Calculated properties

[PBEsol+DMFT] D022 TiAl3 (space group I4/mmm): largest screened d-shell local moment in the paramagnetic phase = 0.151 μ_B, max. instantaneous d moment = 1.669 μ_B, quasiparticle mass enhancement 1/Z = 1.138
[PBEsol+DMFT] Na2NiZnO4 (space group P2/m), -2.4% uniaxial strain along [100]: largest screened d-shell local moment in the paramagnetic phase = 0.363 μ_B, max. instantaneous d moment = 1.228 μ_B, quasiparticle mass enhancement 1/Z = 1.363
[PBEsol+DMFT] HfNbAsP (space group P6_3mc): largest screened d-shell local moment in the paramagnetic phase = 0.109 μ_B, max. instantaneous d moment = 1.744 μ_B, quasiparticle mass enhancement 1/Z = 1.087
[PBEsol+DMFT] Cs2NaRhCl6 (space group Fm-3m): largest screened d-shell local moment in the paramagnetic phase = 0.020 μ_B, max. instantaneous d moment = 1.077 μ_B
[PBEsol+DMFT] Sc3Ni2Zn (space group P4/mmm): largest screened d-shell local moment in the paramagnetic phase = 0.053 μ_B, max. instantaneous d moment = 1.009 μ_B, quasiparticle mass enhancement 1/Z = 1.105
[PBEsol+DMFT] Sc2NiAl (space group P4/mmm), lattice fixed to that of Sc2NiIn: largest screened d-shell local moment in the paramagnetic phase = 0.094 μ_B, max. instantaneous d moment = 1.011 μ_B, quasiparticle mass enhancement 1/Z = 1.117
[PBEsol+DMFT] Cr2Ni5Pt (space group I4/mmm): largest screened d-shell local moment in the paramagnetic phase = 3.029 μ_B, max. instantaneous d moment = 3.424 μ_B
[PBEsol+DMFT] Pd3Al (space group Immm): largest screened d-shell local moment in the paramagnetic phase = 0.016 μ_B, max. instantaneous d moment = 0.696 μ_B, quasiparticle mass enhancement 1/Z = 1.037
[PBEsol+DMFT] CuNb2S6 (space group P-1): largest screened d-shell local moment in the paramagnetic phase = 0.011 μ_B, max. instantaneous d moment = 1.641 μ_B, quasiparticle mass enhancement 1/Z = 1.008
[PBEsol+DMFT] SrCaRu2Ge2 (space group P4mm): largest screened d-shell local moment in the paramagnetic phase = 0.055 μ_B, max. instantaneous d moment = 1.412 μ_B, quasiparticle mass enhancement 1/Z = 1.083
[PBEsol+DMFT] CaRh3GaGe (space group P-6m2): largest screened d-shell local moment in the paramagnetic phase = 0.037 μ_B, max. instantaneous d moment = 1.135 μ_B, quasiparticle mass enhancement 1/Z = 1.091
[PBEsol+DMFT] BaPt3Ni2 (space group P6/mmm): largest screened d-shell local moment in the paramagnetic phase = 0.414 μ_B, max. instantaneous d moment = 1.029 μ_B, quasiparticle mass enhancement 1/Z = 1.973
[PBEsol+DMFT] PdNi2Cd3 (space group P4/mmm): largest screened d-shell local moment in the paramagnetic phase = 0.070 μ_B, max. instantaneous d moment = 0.894 μ_B, quasiparticle mass enhancement 1/Z = 1.312
[PBEsol+DMFT] Pd7Zn (space group Fm-3m), lattice fixed to that of Au7Zn: largest screened d-shell local moment in the paramagnetic phase = 0.107 μ_B, max. instantaneous d moment = 0.684 μ_B, quasiparticle mass enhancement 1/Z = 1.227
[PBEsol+DMFT] RuAu (space group P4/nmm), lattice fixed to that of NiAu: largest screened d-shell local moment in the paramagnetic phase = 0.213 μ_B, max. instantaneous d moment = 1.573 μ_B, quasiparticle mass enhancement 1/Z = 1.254
[PBEsol+DMFT] Ta2CrIr (space group P4/mmm), -1.2% biaxial strain in the (001) plane: largest screened d-shell local moment in the paramagnetic phase = 0.067 μ_B, max. instantaneous d moment = 1.731 μ_B, quasiparticle mass enhancement 1/Z = 1.029